Calculated properties

compound & space group & case & method & remark & mean spacing of the layers [Å] \\
\hline
γ-palladium dichloride & - & - & rVV10 & - & 5.190 \\
HfCrS₂Te₂ & P2/m, #10 & - & rev-vdW-DF2 & - & 6.311 \\
MnSn₂O₂Cl₂ & C2/m, #12 & - & r2SCAN+rVV10 & not the ground state & 6.478 \\
CeH₂P₂O₆ & P3̄m1, #164 & nanosheet, 3-layer & r2SCAN+D3(BJ) & doubtful & 5.314 \\
IrPS₃Se & C2/m, #12 & - & HSE06+D3 & - & 6.031 \\
USb₂O₆ & C2/m, #12 & - & r2SCAN+D3(BJ) & - & 4.939 \\
NaAlP₂Se₆ & C2, #5 & - & HSE06+D3 & - & 6.929 \\
FeTa₂S₆ & C2/m, #12 & - & r2SCAN+rVV10 & - & 5.972 \\